hybrid DFT (HSE06) run on aluminum antimonide, substitutional zinc impurity at the aluminum site (remark: not checked against measurements) finished: highest stable charge = 0.00 e, lowest stable charge = -1 e
r2SCAN-D4/SMD//B3LYP-D4 run on Si–O bond-breaking reaction in HF-assisted aqueous hydrolysis of a low-k organosilicate, modeled by the Si(OSiH3)2(CH3)-OSiH3 cluster, extra explicit H2O: 3, etchant: 1 mol/L, pathway: direct, no adduct (remark: this method missed its lab check) finished: Gibbs energy of the reactant complex relative to the separated reactants (25 °C) = 30.6 kJ/mol, Gibbs energy of the transition state relative to the separated reactants (Si-O forms, Si-O breaks and 5 H transfers, 25 °C) = 93.8 kJ/mol, Gibbs energy of the product complex relative to the separated reactants (25 °C) = 31.8 kJ/mol
PBE0-D3(BJ)//ωB97X-D3(BJ) run on the gas-phase dissociation W(tBu)Cl5 → WCl5 + tBu (remark: not checked against measurements) finished: bond dissociation energy at 0 K = 0.50 eV
hybrid DFT (HSE06) run on IGZO (P2/m, #10), oxygen interstitial, cations ordered, energetically most favourable configuration at each charge (remark: not checked against measurements) finished: relaxation volume (charge -2, Fermi level at the valence band top) = 6.0 Å³, relaxation volume (charge -2, Fermi level at the conduction band bottom) = -1.4 Å³, slope of the formation energy with tensile biaxial strain in the (001) plane (charge -2, Fermi level at the valence band top) = -273 meV/%, slope of the formation energy with tensile strain under uniaxial stress along [100] (charge -2, Fermi level at the valence band top) = -60 meV/%
HSE06 ΔSCF on r2SCAN geometries run on a-InGaO (In:Ga = 2:1), O atom (neighbours Ga at 1.89 Å (which has 4 O), Ga at 1.89 Å (4 O), In at 2.27 Å (5 O), In at 2.47 Å (6 O)), quenched sample no. 1, free of defects (remark: not checked against measurements; a learned potential made the glass) finished: core-level O 1s binding-energy shift (relative to its element's mean in the defect-free film) = 1.05 eV
PBE0-D3(BJ)//ωB97X-D3(BJ) run on reactant complex of the gas-phase abstraction Ti(N(CH3)2)4 + OH → Ti(CH3NCH2)(N(CH3)2)3 + H2O, spin doublet (remark: not checked against measurements) finished: enthalpy at 298 K relative to the separated reactants = -199.2 kJ/mol
r2SCAN-D4//ωB97X-D3(BJ) run on the gas-phase dissociative electron attachment e⁻ + thd → (CH3)3CCCHC(O)C(CH3)3⁻ + O, parent molecule: the neutral radical of the 2,2,6,6-tetramethyl-3,5-heptanedionato ligand (remark: not checked against measurements) finished: thermochemical threshold energy at 0 K = 4.07 eV
transition-state theory on r2SCAN+rVV10 run on a-SiO2 with a surface OH coverage of 4.1 per nm², reaction Ru(tmm)(CO)3 → Ru(tmm)(CO)2* + CO (Ru(tmm)(CO)3 = tricarbonyl(trimethylenemethane)ruthenium) at a full inhibitor layer of tris(dimethylamino)(methyl)silane (bound by SiMe(NMe2)3 + H* → SiC5H15N2* + C2H7N; 1.4 per nm²), less one molecule per cell,, 1.45 nm² supercell, gas pressure 10 Pa (remark: not checked against measurements; an unconfirmed saddle; one patch of a glass that a learned potential made; the slab has a lower form; with estimated vibrations) finished: log10 of the prefactor of the reaction from the adsorbed state in s⁻¹ (250 °C) = 11.9, log10 of the rate constant of the reaction from the adsorbed state in s⁻¹ (250 °C) = -5.8
PBE0-D3(BJ)//ωB97X-D3(BJ) run on gas-phase dissociative ionization e⁻ + PhEt → Ph + C2H5⁺ + 2 e⁻, parent molecule: ethylbenzene finished: thermochemical threshold energy at 0 K = 12.36 eV
DFT (r2SCAN) run on m-hafnium dioxide, fluorine interstitial adjacent to a hydrogen interstitial, total spin moment of 0 μB in the 0 charge state and 1 μB in the -1 charge state (remark: one charge is never the lowest (negative U); one charge would lose its carrier to a band; from an extrapolated curve; such values missed their lab check) finished: relaxation energy (charge -1, from the geometry of charge 0) = 0.56 eV, Huang Rhys factor (charge -1, from the geometry of charge 0) = 17
B2GP-PLYP-D3(BJ)//ωB97X-D3(BJ) run on the gas-phase dissociative electron attachment e⁻ + Sn(allyl)Me3 → Sn(allyl)Me2⁻ + CH3 (remark: not checked against measurements) finished: thermochemical threshold energy at 0 K = 1.10 eV
PBEsol + Boltzmann transport with electron-phonon scattering run on AlB2-type BaGa2 (P6/mmm) (remark: the same calculation in r2SCAN missed its lab check) finished: phonon-limited resistivity at 295 K (along a) = 96.7 μΩ cm, phonon-limited resistivity at 295 K (along c) = 219 μΩ cm, phonon-limited resistivity at 295 K (from the conductivity's mean over directions) = 119 μΩ cm, electron mean free path at 295 K, as ρλ over the phonon-limited resistivity = 2.08 nm
hybrid DFT (HSE06) run on O vacancy with 2 added H atoms near the amorphous Al2O3/amorphous InGaZn4O7 interface, 0.4 Å deep in a-Al2O3, measured from interface 2 (remark: one site in one model; a metastable level; includes a wider rearrangement of the stack; this method missed its lab check) finished: transition level above valence band of amorphous InGaZn4O7 (+1/0) = 1.56 eV
rev-vdW-DF2 run on reaction RhCp(CO)2* → Rh(cyclo[CCHCHCHCH])(CO)2* + H* on Rh(111) (remark: this method puts whole depositions too far uphill; a ligand is bound by another atom than usual) finished: reaction energy (each species adsorbed separately) = -0.88 eV
DFT (LDA) run on wurtzite Ga0.75Sc0.25N with O on 12.5% of the anion sites and compensating vacancies on 4.17% of the cation sites, stress-free, one quasi-random Ga34Sc12N42O6 cell (remark: the same calculation in r2SCAN+rVV10 missed its lab check) finished: optical permittivity perpendicular to c = 5.71, optical permittivity along c = 5.75
CCSD(T)//ωB97X-D3(BJ) run on gas-phase dissociative ionization e⁻ + SiH2(OMe)2 → SiH(OMe)2⁺ + H + 2 e⁻ (remark: not checked against measurements) finished: thermochemical threshold energy at 0 K = 10.37 eV
transition-state theory on HSE06-D3(BJ)//r2SCAN+rVV10 run on amorphous TiO2 (4.1 OH/nm²) after the reaction Ru(dmbd)(CO)3 → Ru(dmbd)(CO)2* + CO, reaction Ru(dmbd)(CO)2* + H2 → RuH(CO)2(dmbd·H)* (and then RuC8H12O2 leaves to the gas), 1.46 nm² supercell, gas pressure 10 Pa (remark: not checked against measurements; a lower path may exist; an upper limit; one patch of a glass that a learned potential made; the saddle may be that of another motion) finished: log10 of the net rate per site in s⁻¹, ignoring competing reactions (150 °C) = -3.1, log10 of the net rate per site in s⁻¹, ignoring competing reactions (250 °C) = -1.4, log10 of the net rate per site in s⁻¹, ignoring competing reactions (350 °C) = -0.3, log10 of the net rate per site in s⁻¹, ignoring competing reactions (450 °C) = 0.6
PBEsol ΔSCF on r2SCAN+rVV10 geometries run on bare CoSi2(111), ending in a Si-Co-Si trilayer, Cl atom (bonded to S; one of 2 alike) of intact adsorbed SOCl2, coverage 0.91 per nm² (remark: its lab check passed, but had no case like this; at best metastable, as a reacted form is lower) finished: core-level Cl 2p3/2 binding energy (from the Fermi level, calibrated to one measured line) = 197.92 eV
r2SCAN+rVV10 run on isolated slab with 6 metal-atom layers built from bulk P21/c ZrO2 in the (001) orientation, pristine surface (remark: not checked against measurements) finished: mean bond length of O bound to 2 cations (at the surface) = 2.04 Å, mean Bader charge of O bound to 2 cations (at the surface) = -1.28 e, mean bond length of O bound to 3 cations (at the surface) = 2.07 Å, mean Bader charge of O bound to 3 cations (at the surface) = -1.29 e, mean bond length of O bound to 4 cations (at the surface) = 2.26 Å, mean Bader charge of O bound to 4 cations (at the surface) = -1.37 e
DFT (r2SCAN) run on Si(100)-(2×1), with one Br on each dimer atom, one impact of a neutral 15 eV Ar atom, incident along the normal, aimed at a point 0.1 Å from the middle of the widest gap between the top atoms, on a line that passes 1.90 Å from Si 1.2 Å below the top and 0.15 Å from Si 2.5 Å below the top, slab at 0 K, at the moment of the greatest force on the projectile (remark: not checked against measurements; one trajectory, not a mean) finished: potential energy (relative to the slab at rest and the projectile far away) = 9.13 eV
PBEsol on r2SCAN geometries run on an extra W atom in amorphous Ta4N, relaxed from the largest voids, mean over sites (remark: the same calculation in r2SCAN missed its lab check; a learned potential made the glass; single hops understate the barrier to diffusion) finished: barrier of the easiest single hop = 2.22 eV, solution energy at the easiest hop's saddle (against bulk W) = 2.90 eV
PBEsol on r2SCAN geometries run on P on Ta's site in amorphous Ta4N5, mean over sites (remark: not checked against measurements; a learned potential made the glass; sites were chosen for an easy hop of the host's atom) finished: barrier to hop into a neighbouring Ta vacancy = 0.96 eV
r2SCAN+rVV10 with PBEsol's Born charges and ε∞ run on (111)-oriented SrTiO3/CaHfO3 perovskite superlattice, 3 and 1 cation planes in turn, stress-free, space group R3, pseudocubic axes a ≤ b ≤ c, single domain at 0 K and fixed strain (remark: this method missed its lab check; the cell is polar, so this may be a frozen ferroelectric's response; omits the quantum motion that keeps real SrTiO3 non-polar) finished: lowest principal static permittivity = 69.2, middle principal static permittivity = 76.9, highest principal static permittivity = 77.4
r2SCAN with semicore states run on amorphous multicomponent oxide with In, Ga and Zn cations in a mole ratio of 2:2:1, Ga atom (bonded to 4 O at 1.81 to 1.93 Å), quenched sample no. 1, free of defects (remark: such values missed their lab check; a learned potential made the glass) finished: quadrupole coupling C_Q of ⁷¹Ga = 26.2 MHz
DFT (r2SCAN) run on Ru2Si (Pnma, #62), silicon-on-ruthenium antisite defect, Ru 4c site with nearest-neighbor Si at 2.45 Å finished: relaxation volume (192-site supercell) = -0.3 Å³, distance from the defect atom to the nearest Ru atom = 2.50 Å, displacement of the Si defect atom from the center of its site = 0.23 Å, Bader charge of the Si defect atom = 0.50 e
r2SCAN molecular dynamics run on bare Pt(111) slab, one impact of a neutral 6.8 eV Xe atom, polar angle of incidence 45°, impact parameters of 1.61 Å and 0.84 Å with respect to two first-layer Pt atoms, surface temperature 0 K, depth counted downward from the top host atom (remark: one trajectory, not a mean) finished: gain in potential energy (at 1.3 fs) = -0.06 eV, gain in potential energy (at 24 fs) = -0.10 eV, gain in potential energy (at 44.4 fs) = -0.11 eV, gain in potential energy (at 64.9 fs) = -0.04 eV, gain in potential energy (at 85.6 fs) = 0.47 eV, gain in potential energy (at 108.6 fs) = 2.23 eV
PBE0-D3(BJ) run on the gas-phase reaction WOCl4(PMe3) → WOCl4 + PMe3 (remark: this method missed its lab check) finished: bond dissociation enthalpy at 298 K = 107.0 kJ/mol, reaction entropy at 298 K and 1 bar = 162 J/(mol K)
r2SCAN+rVV10 run on 2H-MoSe2 (P63/mmc) with V on 2% of the Mo sites (3.2×10²⁰ cm⁻³), bulk layered crystal, periodic array of neutral dopants, at the undoped r2SCAN+rVV10 lattice (remark: not checked against measurements) finished: mean linear lattice strain if the cell were freed = -0.086 %, lattice strain along c if the cell were freed = -0.424 %, lattice strain perpendicular to c if the cell were freed = 0.084 %, linear lattice strain per dopant density = -2.65 Å³, computed change in the band gap from the dopants' lattice strain alone = -0.023 eV
transition-state theory on optB88-vdW//r2SCAN+rVV10 run on bare TiSi2(001) in the C54 phase, tricarbonyl(trimethylenemethane)ruthenium adsorbed on a full inhibitor layer of aniline (bound by aniline → C6H6N* + H*; 4.5 per nm²), 1.57 nm² supercell, gas pressure 10 Pa (remark: not checked against measurements; the slab has a lower form; with estimated vibrations) finished: log10 of the equilibrium fractional coverage by the intact molecule, ignoring reactions (250 °C) = -9.4
B2GP-PLYP-D3(BJ)//ωB97X-D3(BJ) run on gas-phase Mn(CO)4⁺ production via e⁻ + Mn(CO)5 → Mn(CO)4⁺ + CO + 2e⁻ (remark: not checked against measurements; a ground state's spin is unsure) finished: thermochemical threshold energy at 0 K = 10.51 eV
r2SCAN+rVV10 run on otherwise clean Si(001)-2×1 with one P atom in the nearest like top site not bonded to the site, reaction BH2* → BH* + H* (decomposition of an adsorbed fragment; the group's H moves to a surface Si atom that is three or more bonds from its site, and its B atom bonds to a surface Si atom that is two bonds from its site) at the two atoms of one dimer (Si-BH2 and Si-H), 2.36 nm² supercell (remark: not checked against measurements; a bare dimer is flat rather than buckled in some state; the surface rearranged as it relaxed) finished: reaction energy = -0.58 eV, reaction energy (to the product, at the best site found) = -0.75 eV
DFT (r2SCAN) run on amorphous multicomponent oxide with In, Ga and Zn cations in a mole ratio of 3:2:1, O atom (bonded to 1 In and 2 Ga; 2.67 Å from the defect) at an O vacancy holding one H (charge -1; as H on metal; the missing O was bonded to 2 In and 2 Ga; nearest metals In at 2.0 Å, In at 2.3 Å, Ga at 2.3 Å, Ga at 2.3 Å and In at 2.9 Å) (remark: such values missed their lab check; a learned potential made the glass; it may ionize in a larger cell; metals trap two of the electrons, and in HSE06 such forms are almost never as stable as charge +1; the sign means little, as η is near 1) finished: quadrupole coupling C_Q of ¹⁷O = -5.01 MHz, field-gradient asymmetry η = 0.98